Simulation summary

| crystal | space group | case | observed | theory | result |
|---|---|---|---|---|---|
| Sc6Co5 | Immm, No. 71 | - | - | r²SCAN | density 5.13 g/cm³; energy above competing phases 60 meV/atom; cohesive energy 4.55 eV/atom; states at Fermi level 0.38 per eV per atom |
| Fe5Ni2 | I4/mmm, No. 139 | - | - | r²SCAN | density 8.17 g/cm³; energy above competing phases 35 meV/atom; cohesive energy 4.70 eV/atom; states at Fermi level 0.63 per eV per atom |
| SrMg2Au | Cmcm, No. 63 | - | - | r²SCAN | density 5.28 g/cm³; energy above competing phases -10 meV/atom; cohesive energy 2.66 eV/atom; states at Fermi level 0.51 per eV per atom |
| Fe2Ni5 | C2/c, No. 15 | - | - | r²SCAN | density 8.79 g/cm³; energy above competing phases 74 meV/atom; cohesive energy 4.71 eV/atom; states at Fermi level 0.88 per eV per atom |
| Na5GdMo4O16 | I41/a, No. 88 | - | - | r²SCAN | density 4.08 g/cm³; energy above competing phases -1 meV/atom; cohesive energy 5.39 eV/atom |
| fcc Pt | - | nonmagnetic calculation | Pt (Fm-3m): cohesive energy = 565.7 kJ/mol (enthalpy of atomisation); Pt (fcc, Fm-3m): density = 21.4 g/cm³ (293 K) | r2SCAN+rVV10 | density 21.43 g/cm³; cohesive energy 6.12 eV/atom |
| Ba3In4Bi4 | Immm, No. 71 | - | - | r2SCAN+rVV10 | density 7.35 g/cm³; energy above competing phases 37 meV/atom; cohesive energy 3.15 eV/atom; states at Fermi level 0.25 per eV per atom |
| La4Ge5Si2 | P2/m, No. 10 | - | - | r²SCAN | density 6.17 g/cm³; energy above competing phases 24 meV/atom; cohesive energy 4.83 eV/atom; states at Fermi level 0.40 per eV per atom |